DFT results

1. Ni2In-type barium hydride: r²SCAN number of electrons in occupied 5p states per Ba atom 6.0, normalized first moment of the occupied Ba 5p projected density of states about the VBM -12.36 eV, number of electrons in occupied 1s states per H atom 1.6, normalized first moment of the occupied H 1s projected density of states about the VBM -1.70 eV
2. Mn<sub>4</sub>SiO<sub>4</sub>(TeO<sub>3</sub>)Br<sub>2</sub> (P2<sub>1</sub>/m): r2SCAN+U+rVV10 electron effective mass 12.00 m_e
3. TbNi2B2C (I4/mmm): r²SCAN ħω_p 4.74 eV, root mean square (RMS) electron velocity on the Fermi surface 4.20 ×10⁵ m/s, ρ·λ 10.2 ×10⁻¹⁶ Ω m², smallest principal plasma frequency 4.17 eV, ω<sub>p</sub>,max 5.01 eV, ρλ along the most favorable axis 9.22 ×10⁻¹⁶ Ω m²
4. K3Sm2TbTe6 (C2/m): r2SCAN+rVV10 nearest-neighbour Tb–Te distance 3.11 Å, nearest-neighbour Sm–Te distance 3.14 Å, nearest-neighbour K–Te distance 3.47 Å
5. Ba2Br3Cl (Pn-3m): r2SCAN+rVV10 shifted to the HSE06 gap refractive index extrapolated to infinite wavelength 1.77, clamped-ion dielectric permittivity ε(∞) 3.13, refractive index at 589 nm 1.80, constringence 37, threshold energy for direct absorption of 1 per micrometer 6.23 eV, calculated absorption onset relative to the band gap 0.25 eV
6. YPd4In2Al (R-3m): r²SCAN ρ × λ (worst axis) 14.3 ×10⁻¹⁶ Ω m²
7. RbTa(AsO<sub>4</sub>)<sub>2</sub> (C2/m): r²SCAN m<sub>e</sub>* (DOS) 1.7 m_e, conduction-band effective DOS at 300 K 5.5e+19 per cm³, ΔE to next CB 0.75 eV, hole effective mass m<sub>p</sub>* 4.9 m_e, hole density-of-states effective mass 6.8 m_e, effective density of states for holes at T = 300 K 4.5e+20 per cm³
8. Mg<sub>2</sub>CoRhAs<sub>2</sub> (Ibam): r²SCAN Co 3d projected DOS at the Fermi level (states/eV per Co atom) 0.78, Rh 4d projected DOS at the Fermi level (states/eV per Rh atom) 0.43, As 4s projected DOS at the Fermi level (states/eV per As atom) 0.018, As 4p projected DOS at the Fermi level (states/eV per As atom) 0.38
9. Zr4C2SbSe (P-6m2), 121Sb Mössbauer spectrum: r²SCAN Sb IS vs. InSb 0.31 mm/s, antimony nuclear quadrupole coupling e²Qq 8.56 mm/s, EFG tensor eigenvalue V<sub>zz</sub> for Sb -19.5 ×10²¹ V/m², asymmetry parameter η of the Sb EFG tensor 0.00
10. FePdPt<sub>2</sub> (R3m): r²SCAN magnitude of the Fe spin magnetic moment with spin-orbit coupling 3.27 μB, magnitude of the Pd spin magnetic moment with spin-orbit coupling 0.27 μB, magnitude of the Pt spin magnetic moment with spin-orbit coupling 0.34 μB, total spin moment M<sub>spin</sub> with spin–orbit coupling (SOC) 4.11 μB per formula unit
11. KCu(SO<sub>4</sub>)<sub>2</sub> (P-1): r²SCAN number of electrons in occupied 3p states per K atom 6.0, normalized first moment of the occupied K 3p projected density of states about the VBM -10.69 eV, number of electrons in occupied 3d states per Cu atom 9.1, normalized first moment of the occupied Cu 3d projected density of states about the VBM -2.37 eV, number of electrons in occupied 3p states per S atom 1.2, normalized first moment of the occupied S 3p projected density of states about the VBM -6.00 eV
12. Mn<sub>3</sub>ClF<sub>5</sub> (Cmmm): r2SCAN+U formation enthalpy -2.70 eV/atom